{"formula": "BaPdS2", "sg": "Cmcm", "xc": "DFT-PBEsol", "Hill-averaged shear modulus GH [GPa]": 17.73, "isotropic Young's modulus in the Voigt–Reuss–Hill (VRH) scheme [GPa]": 47.22, "νH": 0.332, "polycrystalline longitudinal sound velocity [km/s]": 3.689, "transverse acoustic velocity vT in polycrystalline form [km/s]": 1.851, "θD from elastic constants [K]": 212.2}